Computed values

amorphous Al82La18 oxide / r2SCAN+rVV10 (remark: a learned potential made the glass; this method failed its lab check; its conductivities tend to be low) / Allen-Feldman thermal conductivity (600 K): 1.37 W/(m K)
Ga-Hf-O glass (cation ratio Ga:Hf = 94:6) / r2SCAN+rVV10 (remark: a learned potential made the glass) / harmonic heat capacity (100 K): 0.188 J/(g K) / harmonic heat capacity (150 K): 0.285 J/(g K) / harmonic heat capacity (200 K): 0.361 J/(g K) / harmonic heat capacity (250 K): 0.420 J/(g K) / harmonic heat capacity (300 K): 0.464 J/(g K) / harmonic heat capacity (400 K): 0.521 J/(g K)